{"formula": "Pt3Pd2", "case": "(110)-oriented film, approximately 8 Å thick, {100} in cubic notation, with nickel replacing the outermost palladium", "xc": "DFT-PBEsol", "⟨d_NN⟩ [Å]": 2.614, "out-of-plane distance between the outermost atoms [Å]": 5.652, "separation between a replacement atom and the closest atom in the rest of the thin film [Å]": 2.584}
{"formula": "BaSiTe3", "sg": "P-1, no. 2", "case": "(100) face, thickness t = 22.6 Å", "xc": "DFT-r2SCAN", "⟨d_NN⟩ [Å]": 2.704, "film thickness (nucleus to nucleus) [Å]": 20.68, "minimum interatomic distance [Å]": 2.464}
{"formula": "Ga4NPAs2", "sg": "I-42m, no. 121", "case": "(100) face, thickness t = 8.0 Å", "xc": "DFT-r2SCAN", "⟨d_NN⟩ [Å]": 2.134, "film thickness (nucleus to nucleus) [Å]": 5.973, "minimum interatomic distance [Å]": 1.909}
{"formula": "Sc7Co2Se2", "sg": "Imm2, no. 44", "case": "(010) face, thickness t = 6.9 Å", "xc": "DFT-r2SCAN", "⟨d_NN⟩ [Å]": 2.532, "film thickness (nucleus to nucleus) [Å]": 5.416, "minimum interatomic distance [Å]": 2.383}